Crystal	Space group	System	Functional	Surface energy γ [J/m²]
Ir3Mo(10-10) surface	P63/mmc, no. 194	-	r2SCAN	3.1
ZrTi12Sn3O32	C2	(011) surface	r2SCAN	1.2